Q: What does r2SCAN+rVV10 give for the reaction O-H* + GaMe3 → O-GaMe2* + CH4 (first ligand exchange) on hydroxylated m-HfO2(-111) surface bearing 2.3 terminal and 2.3 bridging OH plus 2.3 H2O per nm² (1.31 nm² surface cell) (remark: other bonds change too)?
A: The zero-point correction to the activation barrier (from the adsorbed state) is -0.13 eV and the zero-point correction to the adsorption energy before reaction is 0.05 eV.

Task: estimate the LC-ωPBE + transition-state theory with a kT/h prefactor result for an O vacancy near the interface of SiO2 on Si0.75Ge0.25(001) strained to Si (5.7 Å into the amorphous SiO2 from interface 1, total charge 0, reaction: Si-Si + a free H atom → Si• + H-Si, or a bridge of H) (remark: one path at one site in one model; may include a change elsewhere in the stack; not checked against measurements).
Answer: log10 of the zero-point-corrected reverse rate per second (at 125 °C) -13.2 and log10 of the zero-point-corrected reverse rate per second (at 400 °C) -2.3